{"compound": "AlCo2Ga", "space_group": "Fm-3m", "method": "r²SCAN", "remark": "without LO-TO splitting", "highest-frequency Γ mode without LO–TO splitting [1/cm]": 347}
{"compound": "Al2In2NSb3", "space_group": "P-4m2", "method": "PET-OMAD-S (machine-learned potential)", "formation energy [eV/atom]": 0.1}
{"compound": "CoSc2", "space_group": "I4/mcm", "method": "r²SCAN", "DOS within ~0.2 eV of EF [states/eV per atom]": 1.107}
{"compound": "Nb4Ta2C3", "space_group": "P3m1", "method": "SevenNet-0 (machine-learned potential)", "formation energy [eV/atom]": -0.6}
{"compound": "Ca4Po3Te", "space_group": "Pm-3m", "method": "LDA", "longitudinal sound velocity vl (polycrystalline) [km s⁻¹]": 3.581, "transverse wave speed cT in a polycrystalline solid [km s⁻¹]": 2.119, "Debye temperature from elastic wave velocities [K]": 220.3}
{"compound": "ordered Hf0.5Zr1.5N", "space_group": "Amm2", "method": "SevenNet-l3i5 (machine-learned potential)", "average volume per atom [A^3/atom]": 16}
{"compound": "GaScAg", "space_group": "P63/mmc", "method": "LDA", "remark": "doubtful: it includes the strain energy of another functional's geometry", "formation energy [eV/atom]": -0.4}
{"compound": "TiAu2Se3", "space_group": "Imm2", "method": "mTASK", "remark": "doubtful", "effective mass of electrons [m_0]": 2.65}